Task: estimate the detailed balance with unit sticking on rev-vdW-DF2 result for CO2/Mo(110) (remark: this method missed its lab check on binding energies).
Answer: log10 of the desorption rate constant in s⁻¹ (200 °C) 0.1, log10 of the desorption rate constant in s⁻¹ (300 °C) 3.0 and log10 of the desorption rate constant in s⁻¹ (400 °C) 5.0

Task: estimate the r2SCAN meta-GGA result for AlB2-type BaGa2 (r2SCAN structure).
Answer: product ρλ of resistivity and mean free path (constant mean free path, along a) 20.0 ×10⁻¹⁶ Ω m², product ρλ of resistivity and mean free path (constant mean free path, along c) 67.6 ×10⁻¹⁶ Ω m² and product ρλ of resistivity and mean free path (constant mean free path, from the conductivity's mean over directions) 26.2 ×10⁻¹⁶ Ω m²

Q: What does RPBE//rev-vdW-DF2 give for scission of surface-bound Si2H6 to 2 surface SiH3 on the silicon-terminated (112) facet of tetragonal WSi2 (remark: the reactant is unbound in this method, so this means little)?
A: The activation barrier from the adsorbed reactant is 0.73 eV.

Task: estimate the ωB97M-V//r²SCAN+rVV10 result for the reaction [C4H4N]* + HfCl4 → Cl* + [C4H4N]HfCl3 at a full inhibitor layer of pyrrole (bound by pyrrole + OH* → C4H4N* + H2O; 3.3 per nm²), less one molecule per cell, on non-crystalline HfO2 with 6.7 surface OH groups per square nanometer (1.19 nm² cell) (remark: not checked against measurements; one patch of a glass that a learned potential made; the separated products may be too high).
Answer: reaction energy (from the separated reactants to the separated products) -0.22 eV

Q: What does HSE06 on r²SCAN geometries give for an In atom (neighbours O at 2.07, 2.08, 2.12, 2.24 and 2.34 Å; nearest metal Zn at 3.00 Å; 2.47 Å from the defect) at an O vacancy holding one H (charge 0; as H on metal; the missing O was bonded to 2 In, 1 Ga and 1 Zn; nearest metals Zn at 1.9 Å, In at 1.9 Å, Zn at 2.7 Å, In at 2.7 Å and In at 3.5 Å) in amorphous In-Ga-Zn oxide (In:Ga:Zn = 4:1:1) (remark: not checked against measurements; a learned potential made the glass; it may ionize in a larger cell; this method's Ga and In couplings were 30 to 70% too small in two measured radicals; the isotropic part lacks core polarization; this form is never the stable one in HSE06)?
A: The isotropic ¹¹⁵In hyperfine coupling is 44.6 MHz, the principal ¹¹⁵In hyperfine value (smallest in size) is 40.7 MHz, the principal ¹¹⁵In hyperfine value (middle in size) is 41.5 MHz and the principal ¹¹⁵In hyperfine value (largest in size) is 51.5 MHz.

Q: What does rev-vdW-DF2 on r²SCAN+rVV10 geometries give for the reaction Si-CH3 + NH3 → Si-NH2 + CH4 of one molecule with one Si-CH3 bond in porous organosilicate glass (SiCOH) with two methyl groups to three Si (modelled as Si27C18O45H54) (at one 1.84 Å bond picked as typical, with the attacked Si bonded to 3 O and 1 C, and the leaving C to 3 H and 1 Si at angles of 111°, 111° and 112° to the bond) (remark: the same calculation in r2SCAN+rVV10 missed its lab check on reaction energies; the glass is a bond-switching model)?
A: The reaction energy (from the free gas and the empty glass, with the by-product removed to the gas, negative if favourable) is -0.60 eV.

Task: estimate the ωB97M-V without VV10//ωB97X-D3(BJ) result for gaseous HfCl2(NEt2) (name: dichloro(diethylamido)hafnium) (remark: not checked against measurements).
Answer: mean static electronic polarizability 19.7 Å³

Task: estimate the PBE0-D3(BJ)//ωB97X-D3(BJ) result for the Zn(CF3) + H channel of gas-phase ZnH(CF3) dissociation (remark: not checked against measurements).
Answer: bond dissociation energy at 0 K 3.18 eV

Task: estimate the ωB97M-V/C-PCM//B3LYP-D4 result for Ge-O bond breaking by H2O in the water-solvated Ge(OH)F2-OGe(OH)3 cluster model of GeO2 (3 further explicit waters, in pure water, associative path) (remark: this method missed its lab check; the change with temperature is unreliable).
Answer: log10 of the Eyring rate per bond in s⁻¹ (80 °C, in pure water) 9.2 and log10 of the Eyring rate per bond in s⁻¹ (160 °C, in pure water) 8.3

Q: What does r²SCAN+rVV10 give for Pca2₁ ZrO2 with 18.8% Sc on cation sites, compensated by vacancies on 4.69% of O sites (stress-free, one quasi-random Zr26Sc6O61 cell) (remark: not checked against measurements; a more distorted form of the stress-free polar phase is lower)?
A: The lattice constant a is 5.204 Å, the lattice constant b is 5.059 Å and the lattice constant c is 5.108 Å.

Task: estimate the r²SCAN on r²SCAN+rVV10 geometries result for an O atom (in C4H10AlO; bonded to C and Al, and to W of the surface) of reacted AlMe2(OiPr) (split into C4H10AlO (on W) and CH3 (on W)) on adsorbate-free W(110) (coverage 0.88 per nm²) (remark: other products may be lower).
Answer: Bader charge of O (ground state) -1.36 e, Bader charge of O (with the core hole, counting its charge) -0.83 e and adsorbate's gain of Bader electrons with the core hole (which overstates the charge transfer) 0.64

Task: estimate the ωB97M-V/SMD//B3LYP-D4 result for rupture of the Ge–Si bond of GeH2(SiH3)-SiH3 (a molecular model of SiGe) by F⁻-assisted water attack in aqueous medium (3 further explicit waters, etchant at 1 mol/L, direct path with no adduct) (remark: this method missed its lab check; rough, as its top isn't a saddle; ωB97M-V's barriers for Ge and SiGe are far above those from measured etch rates).
Answer: gas-phase electronic part of the Gibbs energy barrier at 25 °C 85.7 kJ/mol, continuum solvation part of the Gibbs energy barrier at 25 °C 41.3 kJ/mol, zero-point part of the Gibbs energy barrier at 25 °C -4.0 kJ/mol, thermal enthalpy part of the Gibbs energy barrier at 25 °C 0.9 kJ/mol and entropic (-TΔS) part of the Gibbs energy barrier at 25 °C 50.0 kJ/mol

Task: estimate the HSE06 on r²SCAN+rVV10 geometries result for a free-standing (110) film of 3 cation layers cut from cubic (fluorite, Fm-3m) CeO2 (bare) (remark: not checked against measurements; the k-mesh can miss a band edge).
Answer: ionisation energy (mean of both faces) 5.29 eV, electron affinity (mean of both faces) 2.46 eV and calculated band gap (counting any surface states) 2.83 eV

Q: What does DD-RSH-CAM give for Ge on Se's site in 2H-WSe2 (P63/mmc)?
A: The emission width at 300 K (electron capture at charge 0) is 0.31 eV.

Task: estimate the HSE06 (partly with r²SCAN force constants) + T-matrix and Boltzmann transport result for Zr_In in zinc-blende indium arsenide (#216) (charge +1, no free-carrier scattering, 1e20 defects/cm³) (remark: the same calculation in r2SCAN missed its lab check on dopants that give free carriers; the defect's scattering is probably a little low).
Answer: reduction of the lattice thermal conductivity at 300 K 38 % and added thermal resistivity at 300 K 22 m K/kW

Q: What does optB88-vdW//rev-vdW-DF2 give for CH3CH2CH3/Ru(10-11) (remark: the same calculation in rev-vdW-DF2 missed its lab check)?
A: The adsorption energy (negative if bound) is -0.53 eV and the formation energy (against CH4(g) and H2(g)) is 0.81 eV.

Task: estimate the RPBE on rescaled rev-vdW-DF2 geometries result for the Ta_Al defect 2.1 Å beneath the Al/Co-terminated (110) surface of CoAl (remark: the same calculation in rev-vdW-DF2 missed its lab check on pure metals).
Answer: substitution energy (Ta taken from solid Ta, Al returned to solid Al) 0.24 eV and segregation energy (from the like site 4.1 Å deep, negative if this site is favored) -0.39 eV

Task: estimate the transition-state theory on optB88-vdW//r²SCAN+rVV10 result for the reaction O-H* + Ru(EtCp)2 → O-Ru(EtCp)* + EtCpH (Ru(EtCp)2 = bis(ethylcyclopentadienyl)ruthenium) on β-Si3N4(0001) with mixed OH/NH termination (6.0 and 6.0 groups per nm², respectively) (1.50 nm² cell, gas at 10 Pa) (remark: r2SCAN+rVV10 missed its lab check on sticking probabilities; the slab has a lower form).
Answer: Arrhenius activation energy of the reaction from the adsorbed state (250 °C) 1.54 eV, log10 of the rate constant of the reaction from the adsorbed state in s⁻¹ (250 °C) -2.2, log10 of the reverse rate constant in s⁻¹ (250 °C) 11.8 and log10 of the reaction probability per collision (250 °C) -15.2

Q: What does vdW-DF2 give for Cl(ads) on bare RuO2(110), atomic adsorption (coverage 0.85 per nm²)?
A: The shortest bond from adsorbate Cl to surface Ru is 2.34 Å.

Task: estimate the PBE0-D3(BJ)//ωB97X-D3(BJ) result for the gas-phase dissociative ionization e⁻ + SnCl2(OH)2 → SnCl(OH)2 + Cl⁺ + 2 e⁻ (remark: not checked against measurements).
Answer: thermochemical threshold energy at 0 K 16.56 eV

Task: estimate the ωB97M-V//ωB97X-D3(BJ) result for the gas-phase dissociation SnF4(NHMe2)⁺ (in loosely held pieces) → SnF4⁺ + HNMe2 (remark: not checked against measurements).
Answer: dissociation energy at 0 K 6.20 eV

Task: estimate the r²SCAN+rVV10 result for the reaction [C4H9S]* + CoCp2 → C5H5* + [C4H9S]Co(C5H5) (CoCp2 = bis(cyclopentadienyl)cobalt) at a full inhibitor layer of butanethiol (bound by BuSH → C4H9S* + ½ H2; 6.1 per nm²), less one molecule per cell, on clean copper (111) surface (1.48 nm² cell) (remark: an inhibitor lifts off the surface, over an unknown barrier; an unconfirmed saddle).
Answer: Bader charge of the reacting Cu atom at the transition state 0.08 e, Bader charge of the reacting S atom at the transition state -0.46 e and Bader charge of the reacting Co atom at the transition state 0.94 e

Q: What does PBE0-D3(BJ)/SMD//B3LYP-D4 with no outer waters give for the aqueous conversion of [Zn(C6H4O2)(H2O)4] (octahedral, singlet, ligand bound by 2 phenolic O) to [Zn(C6H5O2)(OH)(H2O)2] (trigonal bipyramidal, singlet, ligand bound by 1 phenolic O and 1 phenolic OH, protonated at coordinated phenolic O) (balanced by liquid water; ligand, in any protonation state: catecholate) (remark: not checked against measurements)?
A: The standard Gibbs energy change at 25 °C is 3.2 kJ/mol.

Q: What does B2GP-PLYP-D3(BJ)//ωB97X-D3(BJ) give for the gas-phase dissociation GeH3(OiPr) → GeH3 + OiPr (remark: not checked against measurements)?
A: The bond dissociation energy at 0 K is 3.83 eV.

Q: What does r²SCAN on r²SCAN+rVV10 geometries give for a C atom (in a molecule with no bond to the surface; bonded to H and 2 O) of intact adsorbed HCOOH on silanol-terminated SiO2 (α-cristobalite, (101) face) with 4.9 single ≡Si–OH sites per nm² (coverage 0.61 per nm²)?
A: The Bader charge of C (ground state) is 1.67 e.

Q: What does transition-state theory on rev-vdW-DF2//r²SCAN+rVV10 (no better than guessing on published processes) give for the initial uptake of TaCl5 with no inhibitor on clean (110) surface of molybdenum in comparison with amorphous SiO2 bearing 4.1 OH per square nanometer (precursor at 10 Pa) (remark: this method missed its lab check on sticking probabilities; first steps on ideal surfaces, not a film's selectivity; one patch of a glass that a learned potential made; the slab has a lower form; this approach missed its lab check on selectivity; uptake on Mo(110) may be too high)?
A: The log10 of the uptake rate on Mo(110) over that on SiO2 (250 °C) is 0.4, the log10 of the uptake rate on Mo(110) over that on SiO2 (400 °C) is 0.8 and the log10 of the uptake rate on Mo(110) over that on SiO2 (550 °C) is 1.0.

Task: estimate the rev-vdW-DF2 result for the reaction Ru(cyclo[CCHCHCHCHCH])* → Ru* + cyclo[CCHCHCHCHCH]* on Ru/Si-terminated CsCl-type RuSi(110).
Answer: Ru-C distance in the transition state (breaking bond) 2.42 Å, magnitude of the transition state's imaginary frequency (rigid slab) 54 cm-1, net Bader charge on the adsorbate in the transition state -1.36 e and zero-point correction to the forward barrier -0.05 eV

Q: What does ωB97M-V/SMD//B3LYP-D4 with 12 explicit outer waters and a learned potential's vibrations give for the aqueous conversion of [Ta(C2O4)(OH)4]⁻ (octahedral, singlet, ligand bound by 2 carboxyl O) to [TaO(C2O4)(OH)2(H2O)]⁻ (octahedral, singlet, ligand bound by 2 carboxyl O) (balanced by liquid water; ligand, in any protonation state: oxalate) (remark: not checked against measurements; unsure by about 10 kJ/mol)?
A: The standard Gibbs energy change at 25 °C is 5.0 kJ/mol.

Q: What does r²SCAN+rVV10 give for the reaction MoCl5 → MoCl4* + Cl* on clean iridium (111) surface (1.02 nm² cell) (remark: this method missed its lab check on barriers)?
A: The activation barrier (from the adsorbed state) is 0.14 eV and the transition-state energy (relative to the separated reactants) is -4.01 eV.

Q: What does rev-vdW-DF2 give for gaseous C2H4Cl6Ge2 (SMILES [Cl][Ge]([Cl])([Cl])[CH2][CH2][Ge]([Cl])([Cl])[Cl]) (from the crystal with space group P21/c, 2 formula units per primitive cell, hypothetical packing copied from the Si analogue)?
A: The dipole moment is 0.00 D, the lowest harmonic wavenumber is 13 cm-1, the mean Ge-Cl bond length is 2.151 Å and the mean Ge-C bond length is 1.960 Å.

Q: What does harmonic transition-state theory on optB88-vdW//rev-vdW-DF2 give for the reaction Si3H8* → SiH3SiH2SiH2* + H* on Si-terminated C54-TiSi2(111) precovered with 8.8 Si per nm² (1.36 nm² cell) (remark: the same calculation in rev-vdW-DF2 missed its lab check on clean surfaces' barriers)?
A: The log10 of the forward rate constant in s⁻¹ (200 °C) is 3.1, the log10 of the forward rate constant in s⁻¹ (300 °C) is 4.6, the log10 of the forward rate constant in s⁻¹ (400 °C) is 5.7, the log10 of the backward rate constant in s⁻¹ (300 °C, per site at unit coverages) is 0.7 and the log10 of the reaction probability per collision from the gas (300 °C) is -6.8.

Q: What does r2SCAN meta-GGA give for an O vacancy (charge +1; the missing O was bonded to 4 Zn; nearest metals Zn at 1.8 Å, Zn at 1.9 Å, Zn at 2.0 Å, Zn at 2.4 Å and Zn at 3.1 Å) in amorphous ternary oxide containing gallium and zinc in a mole ratio of 1 to 5 (remark: not checked against measurements; a learned potential made the glass; this form is never the stable one in HSE06)?
A: The standard deviation of the whole ESR pattern from In, Ga and H hyperfine splittings is 1.6 mT, the standard deviation of the whole ESR pattern from In, Ga and H hyperfine splittings (without the nucleus that adds most) is 1.2 mT and the participation ratio of the spin (as a share of a cell of about 150 atoms) is 0.067.